Calculated properties

ordered Ba0.75Ca0.25Zn2 [P3m1, No. 156] / r²SCAN / number of 5p electrons per barium atom in filled states 6.0 / band center ε_5p − E_F of occupied Ba states -13.93 eV / number of 3d electrons per zinc atom in filled states 10 / band center ε_3d − E_F of occupied Zn states -7.29 eV
LaAuSbS [R-3m, No. 166] / r2SCAN+rVV10 / number of 5d electrons per lanthanum atom in filled states 1.9 / number of 4f electrons per lanthanum atom in filled states 0.2 / band center ε_4f − E_F of occupied La states -2.57 eV / number of 5d electrons per gold atom in filled states 9.6 / band center ε_5d − E_F of occupied Au states -5.11 eV / number of 5s electrons per antimony atom in filled states 1.7
Zr8ZnSn2 [C2/m] / r²SCAN / number of 4d electrons per zirconium atom in filled states 3.2 / band center ε_4d − E_F of occupied Zr states -1.45 eV / number of 3d electrons per zinc atom in filled states 9.9 / band center ε_3d − E_F of occupied Zn states -6.77 eV / number of 5s electrons per tin atom in filled states 1.3 / band center ε_5s − E_F of occupied Sn states -8.03 eV
Sc2MnPtC [P4/mmm, No. 123] / r²SCAN / number of 2p electrons per carbon atom in filled states 3.6 / band center ε_2p − E_F of occupied C states -3.16 eV